Simulation summary

[r²SCAN ΔSCF] GaN, scandium-on-gallium substitution next to hydrogen in an interstitial position, charge +1, atom: Sc with 4 N at 2.04 to 2.15 Å, part of the defect (remark: such values missed their lab check, which had only other elements): Sc 2p BE shift referenced to the scandium-on-gallium defect with charge 0 = 1.02 eV, initial-state Sc 2p binding-energy shift with respect to the Sc_Ga defect with charge 0 = 1.10 eV, final-state component of the Sc 2p CLS (vs. Sc_Ga with q = 0) = -0.08 eV
[r²SCAN ΔSCF] MgO, nitrogen-on-oxygen substitution next to a scandium-on-magnesium substitution, charge 0, atom: Sc with 1 N at 2.00 Å and 5 O at 2.14 to 2.22 Å, part of the defect (remark: such values missed their lab check, which had only other elements): Sc 2p BE shift referenced to the scandium-on-magnesium defect with charge +1 = -1.53 eV, initial-state Sc 2p binding-energy shift with respect to the Sc_Mg defect with charge +1 = -1.36 eV, final-state component of the Sc 2p CLS (vs. Sc_Mg with q = +1) = -0.17 eV